First-principles data

[r²SCAN+rVV10] a-La2O3, reaction La-O + CH3OH → La-OCH3 + H-O of one molecule with one La-O bond, at one 2.41 Å bond picked as typical, with the attacked La bonded to 6 O, and the leaving O to 4 La at angles of 95°, 98° and 110° to the bond, before the molecule comes (remark: a learned potential made the glass): net charge on the attacked La by Bader partitioning = 2.06 e, QTAIM charge of the leaving O atom = -1.40 e
[binary-encounter-Bethe (BEB) theory on G0W0 levels//ωB97X-D3(BJ)] gaseous MgCp(SiH3), name: (cyclopentadienyl)(silyl)magnesium (remark: this method missed its lab check): maximum total electron-impact ionization cross section = 19.7 Å²
[LAK on r²SCAN geometries] amorphous indium zinc oxide with an atomic In:Zn ratio of 1:5, O atom (bonded to 4 Zn; 3.16 Å from the defect) at an O vacancy (charge +2; the missing O was bonded to 2 In and 2 Zn; nearest metals Zn at 2.3 Å, Zn at 2.4 Å, In at 2.4 Å, In at 2.7 Å and Zn at 2.9 Å) (remark: such values missed their lab check; a learned potential made the glass): ¹⁷O quadrupole coupling constant (C_Q) = 2.90 MHz
[r²SCAN ΔSCF on HSE06 geometries] SiO2 on Si(110), O atom (bonded to 2 Si at 1.62 to 1.66 Å with an angle of 136°; 5.9 Å from the defect's centre; 0.2 Å into the amorphous SiO2 from the interface) at interstitial H (charge -1; 0.3 Å into the Si from the interface) in a stack (remark: atoms' shifts narrowly missed their lab check; one small model of the interface): O 1s core-level shift relative to the same atom in the defect-free structure = -0.22 eV